Calculated properties

With revPBE, we obtain for the (10-10) surface of hcp Al (P63/mmc) (12.4 Å film) a calculated energy band gap of 0.00 eV. In the lab, bulk Al (Fm-3m) shows a band gap of 0 eV (a metal, no gap).
With MACE-MPA-0 (machine-learned potential), we obtain for InZnScO4 (R3m) a ΔE_f of -2.33 eV atom⁻¹.
Calculations on a freestanding sheet of Bi2Se3 (under +1% of biaxial strain in its plane) with HSE06 hybrid DFT yield an IP of 6.49 eV.
Calculations on Ni3Sn-type LaAl3 (P63/mmc) with DFT (PBE) yield an electronic density of states near the Fermi level (within about 0.4 eV) of 0.345 states/eV per atom and a highest Gamma-point phonon wavenumber of the calculated cell of 313.8 1/cm.
Calculations on Be5Zr (P6/mmm) with r2SCAN meta-GGA yield an electronic density of states near the Fermi level (within about 0.4 eV) of 0.228 states/eV per atom.
With r2SCAN meta-GGA, we obtain for a (11-20)-oriented surface of PbCdSTe (R3m) (8.4 Å film) an EA of 3.58 eV.
With HSE06@PBE, we obtain for ordered ZnS0.5Se0.5 (P3m1) a calculated energy band gap of 2.42 eV.
Calculations on VTi2HfO8 (P2/m) with r2SCAN meta-GGA yield a magnetization M of 0.08 μ_B/atom.